Relaxed structures from a DFT study of Zn on Ga's site next to a vacancy of As in InGaAs2 (P-4m2)

They can include metastable forms and reference structures, such as a clean host or a free molecule. Learned potentials proposed many of the starting structures, and made any amorphous part.

A periodic cell (As127Ga63In64Zn, charge +2), relaxed in r2SCAN:
255
Lattice="-16.6121 0 11.8449 16.6121 0 11.8449 0 16.6121 -11.8449" pbc="T T T"
As -0.011 14.469 -10.216
Ga -2.077 14.545 -8.825
In -4.157 12.46 -5.911
In 0.003 12.46 -5.911
In 4.163 12.457 -5.913
As -0.007 6.231 -4.328
As -4.153 10.382 -4.325
As -0.001 10.382 -4.325
As 4.151 10.379 -4.324
As -8.312 14.537 -4.322
As -4.157 14.535 -4.317
As 0.003 14.535 -4.317
As 4.158 14.537 -4.322
As 8.313 14.538 -4.326
Ga 2.074 6.251 -2.979
Ga -6.229 10.387 -2.964
Ga -2.077 10.415 -2.965
Ga 2.075 10.387 -2.964
Ga 6.225 10.378 -2.962
Ga -6.236 14.537 -2.956
Ga -2.077 14.547 -2.957
Ga 2.082 14.537 -2.956
Ga 6.233 14.531 -2.96
Ga -2.077 6.301 -2.947
As 2.076 8.313 -1.602
As -2.077 8.36 -1.593
As -6.23 12.46 -1.602
As -2.077 12.478 -1.599
As 2.076 12.46 -1.602
As 6.222 12.456 -1.603
In -4.168 4.226 -0.034
In 0.014 4.226 -0.034
In -8.305 8.308 -0.004
In -4.157 8.32 -0.003
In 0.003 8.32 -0.003
In 4.151 8.308 -0.004
In 8.299 8.302 -0.002
In -12.432 12.449 0.011
In 8.278 12.449 0.011
In -8.301 12.457 -0.002
In -4.154 12.463 -0.006
In 0 12.463 -0.006
In 4.147 12.457 -0.002
In 0.389 0.017 0.296
As 4.155 2.08 1.592
As -4.145 2.172 1.629
As -0.009 2.172 1.629
As -8.311 6.234 1.597
As 4.157 6.234 1.597
As 8.305 6.23 1.596
As -4.163 6.251 1.611
As 0.009 6.251 1.611
As -12.454 10.375 1.601
As -8.307 10.382 1.596
As -4.156 10.39 1.597
As 0.002 10.39 1.597
As 4.153 10.382 1.595
As 8.3 10.375 1.601
As 12.458 10.37 1.604
As -12.456 14.536 1.595
As -8.308 14.534 1.594
As -4.156 14.537 1.592
As 0.002 14.537 1.592
As 4.153 14.534 1.594
As 8.301 14.536 1.595
As 12.469 14.469 1.629
Ga -2.077 10.374 2.948
Ga -2.077 14.532 2.942
Ga -6.265 2.099 2.992
Ga -2.077 2.07 3.013
Ga 2.111 2.099 2.992
Ga -6.241 6.24 2.961
Ga -2.077 6.234 2.954
Ga 2.087 6.24 2.961
Ga 6.232 6.231 2.959
Ga 10.38 6.234 2.956
Ga -14.527 10.376 2.962
Ga -10.377 10.38 2.963
Ga -6.232 10.377 2.954
Ga 2.078 10.377 2.954
Ga 6.223 10.38 2.963
Ga 10.373 10.376 2.962
Ga 14.535 10.379 2.963
Ga -14.499 14.519 2.994
Ga -10.373 14.537 2.964
Ga -6.23 14.539 2.95
Ga 2.076 14.539 2.95
Ga 6.219 14.537 2.964
Ga 10.345 14.519 2.994
As 2.078 0.003 4.324
As -6.236 4.17 4.337
As -2.077 4.162 4.331
As 2.082 4.17 4.337
As 6.227 4.153 4.319
As -10.385 8.305 4.321
As -6.239 8.31 4.324
As -2.077 8.304 4.32
As 2.085 8.31 4.324
As 6.231 8.305 4.321
As 10.382 8.306 4.323
As -14.532 12.447 4.336
As 10.378 12.447 4.336
As -10.385 12.46 4.321
As -6.248 12.46 4.311
As -2.077 12.455 4.309
As 2.094 12.46 4.311
As 6.23 12.46 4.321
As 14.535 12.453 4.334
As -6.235 16.608 4.315
As 2.081 16.608 4.315
As -2.077 0.002 4.355
In -8.316 0 5.927
In -4.171 0 5.942
In 0.017 0 5.942
In 4.161 0 5.927
In -4.157 4.149 5.929
In 0.003 4.149 5.929
In 12.439 4.145 5.919
In -12.458 4.159 5.916
In -8.319 4.155 5.931
In 4.165 4.155 5.931
In 8.304 4.159 5.916
In -16.612 8.306 5.92
In -12.459 8.308 5.918
In -8.314 8.302 5.92
In -4.158 8.287 5.908
In 0.004 8.287 5.908
In 4.16 8.302 5.92
In 8.305 8.308 5.918
In 12.458 8.306 5.92
In -4.166 12.418 5.882
In 0.012 12.418 5.882
In -8.312 12.455 5.923
In 4.158 12.455 5.923
In 8.295 12.457 5.932
As -12.445 2.08 7.517
As -8.304 2.076 7.522
As -4.155 2.078 7.528
As 0.001 2.078 7.528
As 4.15 2.076 7.522
As 8.291 2.08 7.517
As 12.44 2.059 7.523
As -12.458 6.232 7.515
As -8.309 6.232 7.523
As -4.155 6.226 7.521
As 0.001 6.226 7.521
As 4.155 6.232 7.523
As 8.304 6.232 7.515
As 12.465 6.231 7.517
As -8.314 10.378 7.517
As -4.158 10.365 7.511
As 0.004 10.365 7.511
As 4.16 10.378 7.517
As 8.307 10.379 7.521
As -4.176 14.543 7.487
As 0.022 14.543 7.487
As 4.145 14.538 7.519
Zn 14.535 2.567 8.586
Ga -2.077 14.02 8.551
Ga -14.528 2.139 8.846
Ga 10.374 2.139 8.846
Ga -10.377 2.085 8.882
Ga -6.232 2.076 8.888
Ga -2.077 2.071 8.887
Ga 2.078 2.076 8.888
Ga 6.223 2.085 8.882
Ga -10.386 6.232 8.881
Ga -6.233 6.219 8.881
Ga -2.077 6.198 8.876
Ga 2.079 6.219 8.881
Ga 6.232 6.232 8.881
Ga 10.384 6.251 8.866
Ga -6.239 10.347 8.868
Ga -2.077 10.277 8.852
Ga 2.085 10.347 8.868
Ga 6.233 10.378 8.883
Ga -6.242 14.474 8.893
Ga 2.087 14.474 8.893
Ga 6.225 14.531 8.885
As -10.391 0.002 10.238
As -6.238 0 10.247
As -2.077 0.003 10.25
As 2.083 0 10.247
As 6.237 0.002 10.238
As 10.404 0.005 10.183
As -2.077 4.141 10.249
As -14.518 4.176 10.24
As -10.377 4.156 10.244
As -6.23 4.15 10.246
As 2.076 4.151 10.246
As 6.223 4.156 10.244
As 10.364 4.176 10.24
As -10.386 8.306 10.244
As -6.234 8.293 10.247
As 2.079 8.293 10.247
As 6.232 8.306 10.244
As 10.382 8.313 10.243
As -6.259 12.421 10.245
As 2.105 12.421 10.245
As 6.236 12.456 10.242
As 14.535 4.258 10.275
As -2.077 8.257 10.256
As -2.077 12.341 10.274
In -12.457 0.001 11.84
In -8.313 0.001 11.847
In -4.158 0.004 11.843
In 0.003 0.004 11.843
In 4.159 0.001 11.847
In 8.303 0.001 11.84
In -12.446 4.163 11.844
In -8.304 4.155 11.845
In -4.156 4.153 11.843
In 0.002 4.153 11.843
In 4.149 4.155 11.845
In 8.292 4.163 11.844
In -4.161 8.291 11.846
In 0.007 8.291 11.846
In 4.159 8.302 11.842
In -4.199 12.415 11.829
In 0.045 12.415 11.829
In 12.069 0.018 12.141
As -8.306 2.077 13.441
As -4.156 2.079 13.441
As 0.002 2.079 13.441
As 4.152 2.077 13.441
As 8.303 2.08 13.437
As -4.152 6.224 13.448
As -0.002 6.224 13.448
As 4.153 6.23 13.441
As 0 10.37 13.448
Ga -10.375 2.076 14.807
Ga -6.23 2.081 14.802
Ga -2.077 2.099 14.795
Ga 2.076 2.081 14.802
Ga 6.221 2.076 14.807
Ga -2.077 6.228 14.812
Ga 2.078 6.234 14.801
Ga 6.226 6.231 14.804
As -2.077 0.004 16.138
As -10.381 0 16.169
As 6.227 0 16.169
As 10.38 0.003 16.169
As -6.238 4.158 16.159
As -2.077 4.155 16.181
As 2.083 4.158 16.16
As 6.231 4.152 16.164
As -2.077 8.308 16.169
As 2.076 8.306 16.167
In -4.143 0.04 17.725
In -0.012 0.04 17.725
In -8.302 0.005 17.764
In 4.148 0.005 17.764
In 0.018 4.145 17.764
As 0.018 2.059 19.368
As 2.054 0.005 22.027

A periodic cell (As127Ga63In64Zn, charge +2), relaxed in HSE06:
255
Lattice="-16.6389 0 11.8529 16.6389 0 11.8529 0 16.6389 -11.8529" pbc="T T T"
As 0.005 14.573 -10.198
As -2.075 16.612 -7.485
As 2.063 16.611 -7.517
In 0 8.329 -5.933
In 0.005 12.484 -5.924
In 4.166 12.478 -5.921
In -4.202 16.625 -5.885
In 4.153 16.617 -5.921
As 0.002 6.243 -4.334
As -4.159 10.399 -4.331
As -0.001 10.402 -4.333
As 4.159 10.397 -4.328
As -4.16 14.54 -4.319
As 4.166 14.55 -4.322
As -8.316 14.551 -4.333
As -0.005 14.553 -4.322
As 8.319 14.56 -4.332
Ga -6.243 10.406 -2.967
Ga -2.079 10.41 -2.968
Ga 2.079 10.408 -2.966
Ga 6.241 10.403 -2.963
Ga -10.388 14.548 -2.965
Ga -6.246 14.557 -2.956
Ga -2.078 14.559 -2.953
Ga 2.084 14.559 -2.96
Ga 6.244 14.556 -2.958
As -2.08 8.324 -1.593
As 2.083 8.322 -1.591
As -6.241 12.479 -1.593
As -2.083 12.478 -1.591
As 2.08 12.479 -1.593
As 6.24 12.479 -1.593
As -10.378 16.63 -1.609
As -6.233 16.637 -1.595
As -2.079 16.637 -1.59
As 2.082 16.637 -1.594
In 0.018 4.58 -0.316
In -4.203 4.206 0.016
In -8.324 8.327 0.001
In -4.171 8.348 -0.013
In 0.001 8.333 0.003
In 4.169 8.334 -0.002
In 8.321 8.318 0.003
In -8.318 12.481 0.003
In -4.163 12.485 0.001
In 0 12.477 -0.004
In 4.161 12.483 -0.001
In 8.315 12.473 0.001
In -12.407 16.624 0.032
In -8.306 16.636 0.002
In 0.004 16.637 0
In 4.16 16.637 0
In 8.304 16.632 -0.003
In 12.436 16.593 0.016
As -4.279 2.08 1.566
As 4.268 2.08 1.56
As -8.333 6.243 1.592
As 8.326 6.24 1.596
As -4.198 6.27 1.595
As 4.183 6.259 1.6
As -12.476 10.394 1.596
As -8.32 10.403 1.595
As -4.163 10.406 1.598
As 0.001 10.398 1.603
As 4.163 10.406 1.595
As 8.319 10.397 1.595
As 12.476 10.393 1.598
As -12.456 14.54 1.6
As 12.441 14.53 1.595
As -8.313 14.559 1.596
As -4.159 14.56 1.596
As 0 14.554 1.593
As 4.157 14.559 1.593
As 8.306 14.556 1.592
As 0.005 6.227 1.655
Ga -2.142 6.253 2.95
Ga -6.276 6.249 2.977
Ga 6.261 6.238 2.98
Ga 2.143 6.251 2.999
Ga -14.55 10.392 2.963
Ga -10.397 10.403 2.964
Ga -6.245 10.404 2.962
Ga -2.085 10.396 2.96
Ga 2.089 10.408 2.963
Ga 6.242 10.397 2.964
Ga 10.394 10.396 2.962
Ga 14.554 10.403 2.96
Ga -14.496 14.548 2.999
Ga 14.497 14.546 2.95
Ga -10.378 14.562 2.98
Ga -6.235 14.561 2.964
Ga -2.079 14.554 2.957
Ga 2.079 14.558 2.957
Ga 6.229 14.557 2.964
Ga 10.363 14.551 2.977
Ga -2.609 2.08 3.308
Zn 2.567 2.08 3.262
As -6.257 4.165 4.34
As 2.063 4.189 4.336
As 6.24 4.153 4.333
As -10.397 8.323 4.328
As -6.244 8.327 4.334
As -2.078 8.314 4.332
As 2.083 8.337 4.334
As 6.242 8.322 4.336
As 10.395 8.319 4.329
As -14.557 12.463 4.334
As -10.397 12.478 4.336
As -6.244 12.48 4.329
As -2.079 12.475 4.329
As 2.079 12.484 4.329
As 6.242 12.477 4.328
As 10.395 12.473 4.334
As 14.561 12.486 4.332
As -2.081 16.636 4.323
As 10.382 16.635 4.34
As -2.075 4.188 4.367
In 8.319 0 5.927
In -8.339 4.164 5.939
In 4.153 4.182 5.932
In 8.319 4.161 5.927
In -12.476 8.333 5.915
In -8.324 8.327 5.927
In -4.165 8.325 5.924
In 0.005 8.316 5.929
In 4.166 8.322 5.932
In 8.321 8.32 5.929
In 12.476 8.331 5.915
In -8.318 12.479 5.929
In -4.163 12.468 5.915
In 0 12.47 5.92
In 4.163 12.467 5.916
In 8.315 12.472 5.927
In 12.474 12.475 5.924
In -4.159 16.636 5.914
In -0.001 16.621 5.904
In 4.156 16.637 5.918
In 8.3 16.635 5.939
In 0.038 0.009 5.97
In -4.202 4.174 5.968
In 0.038 4.151 5.97
As -12.471 2.08 7.513
As -8.322 2.08 7.524
As -4.164 2.08 7.534
As 4.161 2.08 7.507
As 8.321 2.08 7.521
As 12.474 2.08 7.512
As -12.461 6.247 7.505
As -8.316 6.249 7.519
As -0.005 6.247 7.531
As 4.166 6.25 7.531
As 8.319 6.24 7.521
As 12.465 6.245 7.506
As -4.16 6.259 7.534
As -8.321 10.402 7.523
As -4.159 10.401 7.522
As -0.001 10.398 7.52
As 4.159 10.402 7.525
As 8.318 10.398 7.523
As -4.174 14.554 7.506
As 0.002 14.557 7.519
As 4.178 14.552 7.505
As 0.003 2.08 7.551
Ga -10.395 2.08 8.895
Ga -6.249 2.08 8.901
Ga -2.085 2.08 8.907
Ga 2.102 2.08 8.9
Ga 6.237 2.08 8.883
Ga 10.396 2.08 8.887
Ga -6.246 6.243 8.896
Ga -2.078 6.241 8.9
Ga 2.084 6.241 8.893
Ga 6.244 6.244 8.895
Ga 10.392 6.249 8.888
Ga -14.534 6.277 8.854
Ga -10.388 6.252 8.888
Ga 14.54 6.279 8.852
Ga -6.243 10.393 8.886
Ga -2.079 10.39 8.885
Ga 2.079 10.392 8.887
Ga 6.241 10.397 8.89
Ga -2.099 14.52 8.852
Ga 2.105 14.522 8.854
Ga -6.247 14.55 8.888
As -14.462 4.155 10.222
As -10.378 4.17 10.244
As 14.491 4.152 10.224
As 6.234 0.002 10.252
As 10.387 0 10.252
As -6.232 4.163 10.258
As -2.079 4.162 10.263
As 2.082 4.162 10.259
As 6.234 4.159 10.252
As 10.387 4.161 10.252
As -10.395 8.324 10.257
As -6.241 8.321 10.26
As -2.083 8.321 10.262
As 2.08 8.32 10.26
As 6.24 8.321 10.26
As 10.392 8.325 10.254
As -6.247 12.474 10.254
As -2.08 12.475 10.26
As 2.082 12.477 10.262
As 6.244 12.475 10.257
In 0.017 16.219 11.536
In 0 8.323 11.849
In -4.171 12.451 11.839
In -4.157 0 11.857
In -12.407 4.176 11.885
In -8.306 4.163 11.854
In -4.157 4.161 11.857
In 0.004 4.163 11.853
In 4.16 4.162 11.853
In 8.304 4.167 11.85
In -4.163 8.314 11.854
In 4.161 8.317 11.852
In 0.001 12.466 11.856
In 4.169 12.465 11.851
As -8.265 2.08 13.44
As -4.142 2.08 13.447
As 0.003 2.08 13.443
As 4.147 2.08 13.443
As 8.27 2.08 13.436
As -4.159 6.24 13.449
As 0 6.245 13.446
As 4.157 6.24 13.446
As 0.001 10.402 13.456
Ga -10.327 2.08 14.799
Ga -6.208 2.08 14.819
Ga -2.069 2.08 14.81
Ga 2.074 2.08 14.811
Ga 6.208 2.08 14.822
Ga 10.292 2.08 14.845
Ga -6.236 6.239 14.817
Ga -2.079 6.246 14.809
Ga 2.079 6.242 14.81
Ga 6.229 6.243 14.817
As -10.399 0.007 16.186
As -6.24 0.001 16.184
As 2.081 0 16.176
As 6.235 -0.001 16.183
As -6.24 4.16 16.184
As -2.081 4.163 16.176
As 2.081 4.161 16.176
As 6.235 4.162 16.183
As -2.079 8.324 16.182
As 2.079 8.316 16.182
In -4.159 4.164 17.767
In -0.001 4.178 17.757
In 4.156 4.163 17.771
As 0.002 2.08 19.34
Ga -2.069 2.081 20.682
Ga 2.072 2.08 20.688
As -2.148 0.008 22.076
As 2.176 0.006 22.075

A periodic cell (As127Ga63In64Zn), relaxed in r2SCAN:
255
Lattice="-16.6121 0 11.8449 16.6121 0 11.8449 0 16.6121 -11.8449" pbc="T T T"
As -0.039 14.596 -10.282
Ga 2.046 14.558 -8.91
In 0 8.301 -5.916
In -4.159 12.461 -5.912
In 0.005 12.461 -5.912
In 4.143 12.47 -5.928
As -0.008 6.227 -4.32
As -4.156 10.383 -4.32
As 0.002 10.383 -4.32
As 4.149 10.388 -4.329
As -8.322 14.542 -4.318
As -4.159 14.542 -4.318
As 0.005 14.542 -4.318
As 4.168 14.542 -4.317
As 8.341 14.55 -4.301
Ga 2.069 6.222 -2.962
Ga -6.231 10.379 -2.959
Ga -2.077 10.408 -2.96
Ga 2.077 10.379 -2.959
Ga 6.224 10.385 -2.961
Ga -10.406 14.547 -2.952
Ga -6.241 14.54 -2.959
Ga -2.077 14.545 -2.96
Ga 2.087 14.54 -2.959
Ga 6.252 14.547 -2.952
Ga -2.077 6.279 -2.932
Ga 10.408 14.556 -2.906
As -2.077 4.249 -1.551
As 2.078 8.301 -1.597
As -2.077 8.352 -1.589
As -6.236 12.459 -1.601
As -2.077 12.475 -1.596
As 2.082 12.459 -1.601
As 6.235 12.462 -1.599
In -4.152 4.159 0.019
In -0.002 4.159 0.019
In 4.139 4.151 -0.005
In -8.306 8.3 0.003
In -4.157 8.302 0.004
In 0.003 8.302 0.004
In 4.152 8.3 0.003
In 8.298 8.31 0.004
In -12.46 12.461 0.006
In -8.311 12.459 -0.001
In -4.159 12.458 -0.005
In 0.005 12.458 -0.005
In 4.157 12.459 -0.001
In 8.306 12.461 0.006
In 12.43 12.48 0.039
As -4.114 2.038 1.555
As -0.04 2.038 1.555
As 4.129 2.071 1.589
As -8.307 6.224 1.602
As -4.159 6.236 1.615
As 0.004 6.236 1.615
As 4.152 6.224 1.602
As 8.302 6.231 1.599
As -12.459 10.386 1.605
As -8.309 10.382 1.599
As -4.157 10.384 1.598
As 0.003 10.384 1.598
As 4.155 10.382 1.599
As 8.304 10.386 1.605
As 12.461 10.383 1.608
As -12.481 14.544 1.592
As -8.32 14.537 1.595
As -4.161 14.537 1.591
As 0.007 14.537 1.591
As 4.166 14.537 1.595
As 8.327 14.544 1.592
As 12.497 14.596 1.563
Ga 2.041 2.056 2.927
Ga -2.077 14.535 2.94
Ga 10.412 14.558 2.934
Ga -2.077 2.109 2.957
Ga 6.214 2.07 2.955
Ga -10.382 6.224 2.966
Ga -6.232 6.227 2.969
Ga -2.077 6.231 2.969
Ga 2.077 6.227 2.969
Ga 6.228 6.224 2.966
Ga 10.378 6.234 2.961
Ga -14.536 10.388 2.97
Ga -10.381 10.386 2.969
Ga -6.232 10.378 2.96
Ga -2.077 10.376 2.952
Ga 2.078 10.378 2.96
Ga 6.227 10.386 2.969
Ga 10.382 10.388 2.97
Ga 14.535 10.382 2.978
Ga -10.397 14.543 2.957
Ga -6.238 14.543 2.953
Ga 2.084 14.543 2.952
Ga 6.242 14.543 2.957
Ga 14.535 14.505 2.966
As -2.077 0.002 4.308
As 2.065 0.002 4.321
As -6.218 4.135 4.309
As 2.063 4.135 4.309
As 6.227 4.143 4.327
As -2.077 4.164 4.342
As -10.385 8.305 4.326
As -6.238 8.306 4.328
As -2.077 8.31 4.326
As 2.084 8.306 4.328
As 6.231 8.305 4.326
As 10.383 8.309 4.327
As 14.535 12.45 4.346
As -14.549 12.478 4.311
As -10.384 12.469 4.329
As -6.246 12.464 4.318
As -2.077 12.459 4.309
As 2.092 12.464 4.318
As 6.23 12.469 4.329
As 10.395 12.478 4.311
As -6.235 16.608 4.323
As 2.081 16.608 4.323
In -8.298 0.001 5.919
In -4.139 0 5.917
In -0.015 0 5.917
In 4.144 0.001 5.919
In 8.305 0.005 5.929
In -12.462 4.141 5.933
In -8.296 4.141 5.914
In -4.158 4.148 5.927
In 0.004 4.148 5.927
In 4.142 4.141 5.914
In 8.308 4.141 5.933
In 12.444 4.139 5.925
In -12.461 8.304 5.925
In -8.312 8.306 5.927
In -4.158 8.293 5.917
In 0.003 8.294 5.917
In 4.157 8.306 5.927
In 8.307 8.304 5.925
In 12.458 8.301 5.929
In -4.16 12.429 5.894
In 0.005 12.429 5.894
In -8.308 12.472 5.939
In 4.153 12.472 5.939
In 8.315 12.47 5.917
As -12.476 2.066 7.543
As -8.315 2.071 7.527
As -4.157 2.071 7.526
As 0.003 2.071 7.526
As 4.161 2.071 7.527
As 8.322 2.066 7.543
As 12.452 2.062 7.524
As -12.462 6.226 7.522
As -8.306 6.223 7.516
As -4.157 6.225 7.525
As 0.003 6.225 7.525
As 4.152 6.223 7.516
As 8.308 6.226 7.522
As 12.466 6.227 7.524
As -8.309 10.385 7.524
As -4.157 10.372 7.519
As 0.003 10.372 7.519
As 4.155 10.385 7.524
As 8.309 10.388 7.516
As -4.165 14.544 7.495
As 0.011 14.544 7.495
As 4.117 14.55 7.544
Zn 14.535 2.518 8.639
Ga -2.077 14.085 8.622
Ga -10.397 2.069 8.889
Ga -6.237 2.073 8.885
Ga -2.077 2.073 8.884
Ga 2.083 2.073 8.886
Ga 6.243 2.069 8.889
Ga 10.413 2.058 8.895
Ga -10.384 6.224 8.881
Ga -6.235 6.228 8.885
Ga -2.077 6.206 8.88
Ga 2.081 6.228 8.885
Ga 6.23 6.224 8.881
Ga 10.389 6.222 8.883
Ga -2.077 10.304 8.869
Ga -6.234 10.378 8.887
Ga 2.08 10.378 8.887
Ga 6.234 10.385 8.884
Ga 2.051 14.556 8.939
As -14.549 4.147 10.246
As 10.395 4.147 10.246
As -10.389 4.151 10.248
As -6.236 4.152 10.247
As 2.082 4.152 10.247
As 6.235 4.151 10.248
As -10.386 8.305 10.243
As 6.231 8.305 10.243
As 10.38 8.301 10.247
As 6.223 12.462 10.246
As -10.485 0.002 10.267
As -6.268 0 10.256
As -2.077 0.004 10.253
As 2.114 0.001 10.256
As 6.331 0.002 10.267
As 10.658 0.007 10.303
As -2.077 4.144 10.252
As -6.235 8.305 10.251
As -2.077 8.268 10.259
As 2.08 8.306 10.251
As -2.077 12.352 10.296
As -6.225 12.454 10.252
As 2.071 12.454 10.252
In 13.013 0.01 11.727
In 16.058 0.009 11.727
In -12.632 0.001 11.829
In -8.371 0.001 11.839
In -4.171 0.004 11.839
In 0.017 0.004 11.839
In 4.217 0.001 11.839
In 8.477 0.001 11.829
In -8.313 4.153 11.846
In -4.16 4.157 11.844
In 0.006 4.157 11.844
In 4.159 4.153 11.846
In 8.319 4.151 11.84
In 4.16 8.31 11.849
In -4.161 8.308 11.853
In 0.007 8.308 11.853
In 0.028 12.479 11.884
As -8.319 2.074 13.442
As -4.161 2.079 13.439
As 0.006 2.079 13.439
As 4.165 2.074 13.442
As 8.329 2.071 13.434
As -4.154 6.23 13.448
As 0 6.23 13.448
As 4.156 6.231 13.444
As -0.003 10.383 13.453
Ga -6.237 2.076 14.804
Ga -2.077 2.096 14.793
Ga 2.083 2.076 14.804
Ga 6.244 2.07 14.8
Ga 10.417 2.056 14.772
Ga -2.077 6.227 14.814
Ga 2.08 6.234 14.806
As -2.077 0.004 16.135
As -10.386 0 16.172
As 6.232 0 16.172
As 10.393 0.002 16.166
As 6.231 4.143 16.172
As -6.238 4.156 16.164
As -2.077 4.153 16.178
As 2.084 4.156 16.164
As -2.077 8.303 16.175
As 2.075 8.309 16.172
In -4.136 0.037 17.738
In -0.018 0.037 17.738
In 4.153 0.005 17.774
In 0.014 4.14 17.77
As 0.006 2.062 19.369
Ga 2.045 2.058 20.74
As 1.8 0.007 22.147
